GGA-PBEsol gives Al3N2As [#156] (lattice fixed to that of Al3N2P) a theoretical band gap Eg of 0.00 eV.
GGA-PBEsol predicts that TlHF2 [#166] (-0.5% strain applied along the [0001] axis) has a theoretical band gap Eg of 3.72 eV.
LDA+U gives Zn2Mg3Se5 [#119] a theoretical band gap Eg of 2.15 eV.
HSE gives CdZn3Be2Se2Te4 [#5] (-1% strain applied along the [100] axis) a theoretical band gap Eg of 2.14 eV.
SG4 gives InAgMg2Se4 [#8] a theoretical band gap Eg of 0.19 eV.
RS-DDH gives Zn2SnS4 [I-4] a theoretical band gap Eg of 2.79 eV.
HSE predicts that Ta2TiSb [#131] has a theoretical band gap Eg of 0.00 eV.
HISS gives Ag5H4F [#166] a theoretical band gap Eg of 1.11 eV.
AM05 gives K4Se3S [P3m1] a theoretical band gap Eg of 1.10 eV.
r2SCANh gives silicon carbide [#156] a theoretical band gap Eg of 2.69 eV. In the lab, SiC (6H, P63mc) shows a band gap of 2.86 eV (298 K, indirect).
HSE predicts that NiRh3La2 [#166] has a theoretical band gap Eg of 0.00 eV.
DD-r2SCANH predicts that Ga2Zn3Se6 [#146] (under uniaxial strain of +2% in the [0001] direction, other dimensions fixed) has a theoretical band gap Eg of 2.58 eV.